DFT results

When ordered Ba₀.₅Sr₀.₅F₂ in R-3m, rhombohedral is calculated with r²SCAN, the hole mass (in the ab plane) is 18 m_e and the hole mass (along c) is 18 m_e.
We ran r2SCAN+U on Mg₁₄ZnCoO₁₆ in Pmmm, orthorhombic and found that its hole mass (along b) is 0.83 m_e and its hole mass (along a) is 2.2 m_e.
When CdNpCl6 in C2/m is calculated with r2SCAN+rVV10, the hole mass (at 2° from c) is 12 m_e and the hole mass (along b) is 24 m_e.
When C₇H₉AuN₄S₂ in P-1, triclinic is calculated with r2SCAN+rVV10, the hole mass (along a) is 0.27 m_e and the hole mass (at 2° from b) is 2.3 m_e.
We ran r²SCAN on K₃VO₄ in I-42m, tetragonal and found that its hole mass (in the ab plane) is 16 m_e and its hole mass (along c) is 4.8 m_e.
We ran r²SCAN on PbAl₂Sb₂O₇ in R32, rhombohedral and found that its hole mass (in the ab plane) is 1.1 m_e and its hole mass (along c) is 0.79 m_e.
We ran r2SCAN+U+rVV10 on ordered Rb₀.₅Li₀.₅CoBr₄ in P-1, triclinic and found that its hole mass (at 6° from the normal to the ab plane) is 3.2 m_e, its hole mass (at 6° from [110]) is 5.9 m_e and its hole mass (along [1−10]) is 8.7 m_e.
We ran r²SCAN on LiTi(CO₃)(PO₄) in P2₁, monoclinic and found that its hole mass (along b) is 13 m_e, its hole mass (at 13° from a) is 25 m_e and its hole mass (at 13° from the normal to the ab plane) is 37 m_e.
When Ce₂P₃N₇ in C2/c, monoclinic is calculated with r²SCAN, the hole mass (along b) is 13 m_e, the hole mass (at 2° from c) is 14 m_e and the hole mass (at 2° from the normal to the bc plane) is 34 m_e.
We ran r2SCAN+rVV10 on Pr(NH2SO3)3·2H2O in P-1 and found that its hole mass (at 2° from b) is 11 m_e and its hole mass (at 23° from a) is 48 m_e.
We ran r2SCAN+rVV10 on KNbOBr₄ in C2, monoclinic and found that its hole mass (at 6° from c) is 1.3 m_e, its hole mass (at 6° from the normal to the bc plane) is 6.5 m_e and its hole mass (along b) is 12 m_e.
When Rb₂TlPaF₈ in I-4m2, tetragonal is calculated with r²SCAN, the hole mass (in the ab plane) is 2.8 m_e.
We ran r2SCAN+rVV10 on Cs3NdAc2Te6 in C2/m and found that its hole mass (along a) is 0.61 m_e, its hole mass (along b) is 0.62 m_e and its hole mass (normal to the ab plane) is 2.7 m_e.
We ran r2SCAN+rVV10 on C₆H₄PbS₂ in P2₁/c, monoclinic and found that its hole mass (at 4° from [10−1]) is 0.76 m_e, its hole mass (along b) is 1.1 m_e and its hole mass (at 26° from the normal to the bc plane) is 3.2 m_e.
We ran r2SCAN+U+rVV10 on KVCl₃ in P6₃/mmc, hexagonal and found that its hole mass (in the ab plane) is 9.2 m_e and its hole mass (along c) is 7.6 m_e.
We ran r2SCAN+rVV10 on C₆H₂F₄ in C2/c, monoclinic and found that its hole mass (at 5° from the normal to the bc plane) is 1.2 m_e and its hole mass (at 5° from c) is 47 m_e.
We ran r2SCAN+rVV10 on ThTe₂I₂ in C2/m, monoclinic and found that its hole mass (at 32° from the normal to the bc plane) is 0.70 m_e, its hole mass (at 32° from c) is 1.6 m_e and its hole mass (along b) is 40 m_e.
We ran r2SCAN+rVV10 on SrGa₂I₈ in C2/m, monoclinic and found that its hole mass (at 10° from [101]) is 2.3 m_e, its hole mass (at 26° from [10−1]) is 3.8 m_e and its hole mass (along b) is 6.7 m_e.
When CuSn(SO₄)₂ in P-1, triclinic is calculated with r²SCAN, the hole mass (at 20° from [1−10]) is 5.9 m_e, the hole mass (at 15° from c) is 12 m_e and the hole mass (at 23° from a) is 28 m_e.
When C₄H₁₄F₆N₈S₂Si in P-1, triclinic is calculated with r2SCAN+rVV10, the hole mass (at 4° from c) is 12 m_e and the hole mass (at 12° from a) is 38 m_e.
We ran r²SCAN on SrDyF₅ in C2/c, monoclinic and found that its hole mass (at 21° from a) is 2.4 m_e, its hole mass (at 14° from [101]) is 5.7 m_e and its hole mass (along b) is 10 m_e.
We ran r²SCAN on La11Mn3C18 in R-3 and found that its hole mass (in the ab plane) is 2.1 m_e and its hole mass (along c) is 0.62 m_e.
We ran r²SCAN on CaRuO₄ in P-1, triclinic and found that its hole mass (at 6° from b) is 4.8 m_e, its hole mass (at 10° from a) is 16 m_e and its hole mass (at 5° from the normal to the ab plane) is 45 m_e.
When NaLiSnAs2 in C2/m is calculated with r2SCAN+rVV10, the hole mass (along b) is 0.21 m_e, the hole mass (at 18° from [101]) is 3.7 m_e and the hole mass (at 7° from [10−1]) is 14 m_e.
We ran r2SCAN+rVV10 on Sr2AlSiP in P21/m and found that its hole mass (along b) is 0.13 m_e, its hole mass (at 8° from c) is 0.85 m_e and its hole mass (at 8° from the normal to the bc plane) is 2.1 m_e.
We ran r²SCAN on Ba₈Y₄CuW₃O₂₄ in I4/mmm, tetragonal and found that its hole mass (in the ab plane) is 23 m_e and its hole mass (along c) is 6.1 m_e.
When La₄MnSi₃O₁₃ in P6₃, hexagonal is calculated with r2SCAN+U, the hole mass (in the ab plane) is 34 m_e and the hole mass (along c) is 17 m_e.
When NaGeTaO5 in C2/c is calculated with r²SCAN, the hole mass (at 14° from the normal to the ab plane) is 3.1 m_e, the hole mass (at 14° from a) is 8.0 m_e and the hole mass (along b) is 8.3 m_e.
We ran r2SCAN+rVV10 on NaSCN·2H₂O in C2/c, monoclinic and found that its hole mass (at 14° from c) is 2.0 m_e and its hole mass (at 14° from the normal to the bc plane) is 6.6 m_e.
We ran r²SCAN on CoPa2S6 in P21/c and found that its hole mass (at 11° from a) is 1.6 m_e, its hole mass (at 11° from the normal to the ab plane) is 2.5 m_e and its hole mass (along b) is 2.7 m_e.
When CaYAl₃O₇ in Cmm2, orthorhombic is calculated with r²SCAN, the hole mass (along c) is 2.9 m_e and the hole mass (along b) is 9.0 m_e.
When Sr4MoO6 in C2/c is calculated with r2SCAN+U, the hole mass (along c) is 3.5 m_e and the hole mass (along b) is 7.7 m_e.